Simulation summary

a hexagonal BN(0001)/tetragonal NaMgAs(001) stack was studied in r²SCAN+rVV10, where its work of separation equals 0.28 J/m², its shortest distance across equals 2.82 Å and its interface dipole equals -0.25 eV. Within r2SCAN, N substituting for Si at the Al(001)/Si(001) interface (1.69·10¹⁴ at./cm²) (remark: another sort of site lies lower; the contact is strongly strained; a lone dopant may differ; an idealized interface; this method failed its lab check) is found to have a segregation energy (from the interior of Si) of -2.40 eV. Within r²SCAN+rVV10 with HSE06 band edges, cubic LaAlO₃(110) on top of rhombohedral GeSb₂Te₄(0001) is found to have a valence offset (film less substrate) of -2.84 eV. Within r²SCAN+rVV10, a CsCl-type HoMg(100)/hexagonal MoS₂(0001) stack is found to have a shortest distance across of 2.62 Å and an interface dipole of -1.78 eV. Within r²SCAN+rVV10 with HSE06 band edges, tetragonal TmOI(001) on top of orthorhombic La₂TiO₅(100) (remark: 4f levels left out) is found to have a valence offset (film less substrate) of 0.31 eV and a conduction offset (film less substrate) of -0.78 eV. Cl interstitial at the TiGe₂(010)/Ge(001) interface (1.24·10¹⁴ at./cm²) was studied in HSE06 (remark: another sort of site lies lower; an idealized interface; the same calculation in r2SCAN failed its lab check), where its shift of the electron barrier (doped less clean) equals -0.05 eV. an Au(110) contact to ZrNCl monolayer was studied in r²SCAN+rVV10, where its unrelaxed work of separation equals 0.379 J/m², its spacing equals 2.864 Å, its work function of the contact equals 5.026 eV and its change of vacuum level on adding the sheet equals -0.268 eV. Within r²SCAN+rVV10, a tetragonal Bi₂O₂Se(101)/hexagonal ZnS(10-10) [4H polytype] stack is found to have a work of separation of 0.64 J/m², a shortest distance across of 2.02 Å and an interface dipole of -1.83 eV.